DFT results

TiTaO4 (P2/c), (010) surface, 11.3 Å film by hybrid DFT (HSE06) -> IP 5.4 eV
CdZnO2(1 0 0) surface (No. 33), d_slab = 11.8 Å by vdW-DF-cx -> IP 5.5 eV
MgHg2Te3(0 1 0) surface (No. 44), d_slab = 6.9 Å by HLE16 -> IP 6.8 eV
In2B2PAs3(0 1 0) surface (No. 8), d_slab = 3.7 Å by hybrid DFT (HSE06) -> IP 5.7 eV
Ga2Al3P5(11-20) surface (No. 160), d_slab = 7.7 Å by TPSS -> IP 5.6 eV
Sc3InN4(0 1 0) surface (No. 59), d_slab = 11.3 Å by TASK -> IP 3.5 eV
PdAgF4 (P21/c), (001) surface, 11.2 Å film by WC -> IP 6.7 eV
LaInOSe2(1 1 0) surface (No. 39), d_slab = 10.6 Å by hybrid DFT (HSE06) -> IP 6.0 eV
Mg2HgS3(0 1 0) surface (No. 43), d_slab = 18.2 Å by optB88-vdW -> IP 6.5 eV
Cs2AgNbS4(0 1 0) surface (No. 70), d_slab = 17.6 Å by DFT (PBEsol) -> IP 4.7 eV
SrGaAlSe4(1 0 0) surface (No. 125), d_slab = 7.7 Å by TASK -> IP 6.6 eV
ScHfTaO6 (P42nm), (100) surface, 4.8 Å film by HSEsol -> IP 8.9 eV
ScOBr, neutral Br vacancy defect (v_Br) in a sheet, 24-atom supercell by DFT (r2SCAN) (remark: doubtful) -> IP 4.5 eV
SrCaMgAsSb(1 0 0) surface (No. 36), d_slab = 9.0 Å by BLYP -> IP 3.0 eV
SrS3, (100) film, about 13 Å thick, with O for the outermost S by BEEF-vdW (remark: doubtful: the cells may differ in a second way, such as a distortion that only some of them made, so their differences needn't come from the stated change) -> IP 4.9 eV
CsKC2(0 1 0) surface (No. 62), d_slab = 5.9 Å by HISS -> IP 4.1 eV
Sc2Se3 (No. 166), two-dimensional crystal, 2 layers thick by r²SCAN+rVV10 -> IP 6.7 eV
Cs2In2As2S, (110)-cut slab, thickness ≈ 12 Å, indices referred to the ordered cell, K substituted for the outermost Cs by SCAN+rVV10 -> IP 3.9 eV
Tl2ZrBr6, (001) film, about 12 Å thick (on the ordered crystal's own axes) by TM -> IP 6.5 eV
InSn2Sb (I-42d), (110) surface, 4.6 Å film by mBEEF -> IP 4.5 eV
SrSn2Se3, (010)-cut slab, thickness ≈ 11 Å, indices referred to the ordered cell, Te substituted for the outermost Se by DFT (PBEsol) -> IP 4.5 eV
Sn2Ge3Se4Te (Cm), (010) surface, 8.2 Å film by HISS+SOC -> IP 5.0 eV
InAlSe3, neutral Se vacancy defect (v_Se) (next to 3 Al) in a sheet, 45-atom supercell by BLYP (remark: doubtful) -> IP 6.0 eV
BaCuSF (P4/nmm), (100) surface, 4.0 Å film by r²SCAN+D4+SOC -> IP 3.8 eV